First-principles data

With r2SCAN+rVV10, we obtain for Ca6Bi3O (Cc) a bulk modulus B_0 of 33 GPa.
Calculations on monoclinic strontium tantalum oxide SrTa2O6 (C2/c) with r2SCAN+rVV10 yield a bulk modulus B_0 of 121 GPa.
With r²SCAN, we obtain for tetragonal Ba-Pr-Bi compound BaPrBi (I4/mmm) a bulk modulus B_0 of 32 GPa.
With r²SCAN, we obtain for monoclinic gadolinium copper sulfide GdCuS2 (P21/c) a bulk modulus B_0 of 84 GPa.
Calculations on Li2SrBi2 (P4/nmm) with r²SCAN yield a bulk modulus B_0 of 32 GPa.
Calculations on Tl12As (Im-3) with r²SCAN yield a bulk modulus B_0 of 30 GPa.
Calculations on silver subfluoride (Ag2F) (P-3m1) with r2SCAN+D4 yield a bulk modulus B_0 of 102 GPa.
With r²SCAN, we obtain for orthorhombic Y2TeSe2 (Immm) a bulk modulus B_0 of 43 GPa.
Calculations on Ti2TaSn (Cmcm) with r²SCAN yield a bulk modulus B_0 of 144 GPa.
With r²SCAN, we obtain for tetragonal Au-Cd compound Au4Cd9 (I4/mmm) a bulk modulus B_0 of 77 GPa.
With r²SCAN, we obtain for In2CS (I-42d) a bulk modulus B_0 of 87 GPa.
With r2SCAN+rVV10, we obtain for BaCdSe2 (Pnma) a bulk modulus B_0 of 41 GPa.